Calculated properties

formula	symmetry	method	result
InGa₂AlSb₄	No. 8	PET-OMAD-S (machine-learned potential)	Debye temperature derived from elastic moduli 230.9 K
SnGe₈Si₃	No. 25	GFN1-xTB (tight binding)	Debye temperature derived from elastic moduli 309.3 K
Hf₃NbC₄	No. 47	r2SCAN	Debye temperature derived from elastic moduli 605.2 K
CdHgSTe	No. 6	Stillinger-Weber (force field)	Debye temperature derived from elastic moduli 190.8 K
BeZnTe2	I-42d	PET-OMat-S+D3(BJ) (machine-learned potential)	Debye temperature derived from elastic moduli 268.1 K
Na₂MnSnI₆	No. 146	PBEsol	Debye temperature derived from elastic moduli 133.4 K
Y₂ZnAl	No. 123	HSE12s	Debye temperature derived from elastic moduli 352.1 K
ZrAgGa	Amm2	PET-OMat-S (machine-learned potential)	Debye temperature derived from elastic moduli 300.4 K
Sc₃In₂N₅	No. 139	r2SCAN	Debye temperature derived from elastic moduli 674.7 K
Mg₂Zn₂SeTe₃	No. 115	LDA	Debye temperature derived from elastic moduli 209.2 K
CaRuSi₂	No. 123	SOGGA11	Debye temperature derived from elastic moduli 367.9 K
Ga3AlBAs5	Imm2	PET-OMAD-S (machine-learned potential)	Debye temperature derived from elastic moduli 357.5 K
LaNi₂B₂	No. 15	PBEsol	Debye temperature derived from elastic moduli 382.0 K
Y₂C₃N₆	No. 12	HISS	Debye temperature derived from elastic moduli 536.7 K
GaAl₄As₅	No. 8	PET-MAD-S 1.6 (machine-learned potential)	Debye temperature derived from elastic moduli 367.2 K
SrZn₂Bi₂	No. 164	HSE06	Debye temperature derived from elastic moduli 144.7 K
CdGaAsS	No. 160	PBEsol	Debye temperature derived from elastic moduli 279.2 K
GaBP2	P-4m2	PBEsol	Debye temperature derived from elastic moduli 618.6 K
GeSi7	Pmm2	PET-OMAD-S (machine-learned potential)	Debye temperature derived from elastic moduli 512.2 K
InB₄Sb₅	No. 44	SevenNet-0 (machine-learned potential)	Debye temperature derived from elastic moduli 259.2 K
Cd6SSe2Te3	Pm	PBEsol	Debye temperature derived from elastic moduli 173.7 K; hole effective mass (harmonic mean over directions) 0.126 m_0
In₃Ga₂AlAs₆	No. 25	PBEsol	Debye temperature derived from elastic moduli 281.6 K
YScZnNi	No. 216	PBEsol	Debye temperature derived from elastic moduli 251.4 K
Cs2AlGaF8	I4/mmm	PET-MAD-S 1.6+D3(BJ) (machine-learned potential)	Debye temperature derived from elastic moduli 373.7 K
Rb₂AgCuTe₂	No. 187	PBEsol	Debye temperature derived from elastic moduli 188.1 K
TlCdInI6	P312	PBEsol	Debye temperature derived from elastic moduli 99.76 K
BaSr2Zn	P4/mmm	HSE06	Debye temperature derived from elastic moduli 149.9 K
ZnFeP₂O₇	No. 1	SevenNet-l3i5 (machine-learned potential)	Debye temperature derived from elastic moduli 449.9 K
Bi₂Sb₄As₃Se₃	No. 2	MACE-MPA-0 (machine-learned potential)	Debye temperature derived from elastic moduli 159.5 K
BaSr₂Bi₂	No. 164	PBEsol	Debye temperature derived from elastic moduli 141.3 K
YPdZn₂Al	No. 44	r2SCAN	Debye temperature derived from elastic moduli 252.6 K
InGa3Al2N6	Pmm2	PET-OMAD-S (machine-learned potential)	Debye temperature derived from elastic moduli 595.0 K